D019 Fe₃Sn (double counting: fixed, bands: r2scan, kelvin: 600) was studied in r2SCAN+DMFT at 600 K with a fixed double counting, paramagnetic, with an assumed rate for phonons, where its DMFT-calculated specific electrical resistance at 600 K equals 134 μΩ cm and its paramagnetic DMFT Seebeck coefficient at 600 K equals -8 μV K⁻¹. Be2(BO3)F (R32) was studied in DFT-r2SCAN, where its ε_inf equals 2.21, its wavenumber of the lowest optical phonon at the Γ point equals 144 cm-1 and its frequency of the highest optical mode at the Γ point (LO–TO splitting included) equals 1461 cm-1. Fe₂B₅C₇ (Amm2) was studied in DFT-PBEsol, where its theoretical energy gap equals 0.0 eV. Rb3TlNd4Te8 (R-3m) was studied in r2SCAN+rVV10, where its elastic shear modulus equals 18 GPa and its Young's modulus of elasticity equals 46 GPa. Within DFT-r2SCAN, the (202̄1) surface of Mg₆GaGe₂ (magnesium gallium germanide) (P6̄2m) is found to have a surface formation energy of 0.8 J m⁻². NaCuO₂ (sodium copper oxide) (Pnma) was studied in r2SCAN+U, where its calculated density equals 4.37 g/cc and its signed distance to the hull of all other phases (positive above) equals 9 meV per atom. the Ca-Cu-Au compound Ca₂Cu₉Au (Imm2) was studied in DFT-r2SCAN, where its magnetization M equals 0.0 μ_B/atom. the Y-Mn-Co compound YMnCo₄ (F4̄3m) was studied in DFT-r2SCAN, where its calculated density equals 7.53 g/cc, its signed distance to the hull of all other phases (positive above) equals 32 meV per atom, its E_coh per atom equals 4.48 eV per atom and its density of states at the Fermi level equals 1.10 per eV per atom. NbO-type MoN was studied in DFT-r2SCAN, where its calculated density equals 7.98 g/cc, its E_coh per atom equals 5.65 eV per atom and its density of states at the Fermi level equals 0.38 per eV per atom. Measurements on MoN (phase not stated) find a density of 9180 kg/m³. Within DFT-r2SCAN, the (103) surface of Sc₂MgIr₂Sb₂ (scandium magnesium iridium antimonide) (I4̄2d) (remark: may be polar) is found to have a surface formation energy of 1.2 J m⁻². Within r2SCAN's bands fitted to HSE06's (with spin-orbit coupling), ordered Sn₀.₇₅Ge₀.₂₅ (P2/c) (temperature: 300, bands: hse06, doping: 20) is found to have a band gap E_g used in the calculation (HSE06 including spin–orbit interaction, overlap counted as negative) of 0.27 eV. ordered VI₂.₅Br₀.₅ (Pmmn) was studied in r2SCAN+rVV10 (remark: the magnetic order is undecided), where its maximum local magnetic moment equals 1.90 μ_B, its μ_0M_s equals 0.17 T and its ferromagnetic stabilization energy relative to the lowest competing magnetic order equals 1 meV per magnetic atom.